{"compound": "amorphous SiO2 with 4.1 OH/nm²", "system": "reaction O-H* + MoO2Cl2 → O-MoO2Cl* + HCl at a full inhibitor layer of bis(dimethylamino)dimethylsilane (bound by SiMe2(NMe2)2 + H* → SiC4H12N* + C2H7N; 2.1 per nm²), less one molecule per cell,, supercell area 1.45 nm², p_gas = 10 Pa", "method": "transition-state theory on HSE06-D3(BJ)//r2SCAN+rVV10", "remark": "not checked against measurements; a higher saddle may lie on the way; an unconfirmed saddle; one patch of a glass that a learned potential made; the reference layer relaxed to a lower form; the slab has a lower form; with estimated vibrations", "log10 of net reaction events per site per second at 250 °C, disregarding competing reactions": -1.5, "log10 of net reaction events per site per second at 400 °C, disregarding competing reactions": -1.4, "log10 of net reaction events per site per second at 550 °C, disregarding competing reactions": -1.2}
{"compound": "free-standing monolayer 1T-PtS2", "method": "G0W0@r2SCAN", "calculated band gap [eV]": 3.03}